Computed values

Q: What does HSE06 on r2SCAN geometries give for an In atom (bonded to 5 O; to 4 O without the defect; 3.46 Å from the defect) at an O vacancy holding one H (charge -1; as H on metal; the missing O was bonded to 3 Ga; nearest metals Ga at 1.9 Å, Ga at 2.4 Å, Ga at 2.5 Å, Ga at 2.7 Å and Zn at 3.4 Å) in melt-quenched amorphous InGaZnO4 (quench rate 3 K/ps) (remark: such values missed their lab check, which had only other elements; a learned potential made the glass; it may ionize in a larger cell; metals trap two of the electrons, and in HSE06 such forms are almost never as stable as charge +1)?
A: The C_Q(¹¹⁵In) is 160 MHz.